Calculated properties

At the DFT (r2SCAN) level, Ga4Mn2RhRu5 (space group Cm) (remark: not the ground state) shows a heat of formation of -0.4 eV atom⁻¹.

According to hybrid DFT (HSE06), C2ScSe2Y3 (space group P3m1) has a heat of formation of -1.4 eV atom⁻¹.

According to MS-PBEl, Al6Ta2W3 (space group Amm2) has a density of states within about 0.4 eV of the Fermi energy of 0.468 states/eV per atom.

At the HSEsol level, a (10-10) slab of Ag3Ca4Rh (space group R-3m) (film thickness 7.3 Å) (remark: doubtful: it includes the strain energy of another functional's geometry) shows a surface formation energy of 0.8 J/m^2.

At the BLYP level, As substituting for Sn (site 2 of 2) in Cu5AuSn2 (space group Amm2) (12.5% As) shows a density of states within about 0.4 eV of the Fermi energy of 0.268 states/eV per atom.

At the TM level, Sc5CN4 (space group I4/m) shows a density of states within about 0.2 eV of the Fermi energy of 0.303 states/eV per atom.

At the DFT (r2SCAN) level, a (11-20) slab of Cl6InNiRb (space group P312) (film thickness 9.5 Å) shows a largest on-site spin moment of 1.624 Bohr magnetons.

According to r2SCAN+rVV10, a Ta substitutional on Bi in skippenite (Bi2Se2Te) (space group R-3m) (on 1 of 14 sublattice sites) has a substitutional energy of 0.7 eV.

At the SevenNet-l3i5 (machine-learned potential) level, a (010) slab of Ba3P4Zn2 (space group C2/m) (film thickness 4.3 Å) shows a surface formation energy of 0.4 J/m^2.

At the SCAN+rVV10 level, Pt2Ta3V3 (space group R32) shows a density of states within about 0.4 eV of the Fermi energy of 1.050 states/eV per atom.

According to hybrid DFT (HSE06), Pb substituting for Li in Na2Li2SrP2 (space group R-3m) (1 in 14) has a theoretical width of the largest electronic gap close to EF of 1.341 eV and a theoretical ε(lowest unoccupied) − ε(highest occupied) of 0.000 eV.

At the hybrid DFT (HSE06) level, a (11-20) slab of ordered GeSe0.5Te0.5 (space group R3m) (film thickness 6.1 Å) shows a mean distance to the closest neighbouring atom of 2.544 Å, a geometric slab thickness excluding atomic radii of 4.122 Å and a smallest interatomic separation of 2.320 Å.

According to r2SCAN+SOC, a Tl substitutional on Ga (5-fold site) in Ga3In4Sr (space group P4/mmm) (on 1 of 12 sublattice sites) has a density of states within about 0.4 eV of the Fermi energy of 0.319 states/eV per atom.

According to DFT (r2SCAN), a (010) slab of CoMo3Ni2Si3 (space group Imm2) (film thickness 8.1 Å) has a theoretical E_gap of 0.0 eV.

According to WC, a (100) slab of Cu3Pt (space group I4/mmm) (film thickness 7.4 Å) has a workfunction of 4.8 eV.

At the DFT (PBEsol) level, Ge substituting for Pb (site 2 of 2) in PbTiO3 (space group C2/c) (1 in 8) shows a lattice constant a of 11.27 Å, a b-axis length of 10.29 Å, a lattice constant c of 6.000 Å, an average distance from the dopant site to its 4 nearest neighbors of 2.093 Å and a per-atom volume change ΔV/V0 of -1.496 %.